Simulation summary

According to DFT-HSE06, the (100) surface of Ga3AlBAs5 [Imm2] (7.7 Å film) (remark: doubtful: it includes the strain energy of another functional's geometry) has a surface energy of 0.7 J/m2.
At the DFT-PBEsol level, a neutral Sr vacancy (4-fold site) in Sr5Au2Ga [Fmmm] (32-atom cell) (remark: doubtful: it relaxed to a cell whose proportions differ from the given one's by over 8%) shows a density of states within about 0.4 eV of the Fermi level of 0.744 states/eV per atom.
At the vdW-DF level, a sheet of PbO [Pnma] (2 layers) shows an ionization energy of 4.4 eV.
According to rVV10, monoclinic PbSnSSe [Pm] has a hole mass (harmonic mean over directions) of 0.408 m_e, a shear modulus (Hill average) of 15.09 GPa, a Young's modulus (Hill average) of 39.06 GPa and a Poisson's ratio (Hill average) of 0.294.
According to DFT (LDA), orthorhombic In9Ga2Sn [Pmmm] has a density of states within about 0.4 eV of the Fermi level of 0.452 states/eV per atom.
According to DFT-r2SCAN, neutral antisite vanadium on the Mn sublattice in a sheet of VMn3Te8 (36 atoms per supercell) (remark: doubtful: the moment doesn't fit the electron count, so bands are partly filled on this k-mesh) has a net spin moment of the cell of 29.8 μB and a largest spin moment on one atom of 3.645 μB.
At the HISS level, a (001)-oriented slab of AgFeO2 (around 10 Å in thickness, indices relative to the ordered structure's axes, outermost Ag exchanged for Na) (remark: doubtful: the run may have ended in a false, metastable or unconverged electronic or spin state) shows a largest spin moment on one atom of 2.595 μB.
At the DFT-r2SCAN level, orthorhombic W3Ti5Si8 [Pmm2] shows a lattice constant a of 2.973 Å, a lattice constant b of 16.00 Å and a lattice constant c of 4.967 Å.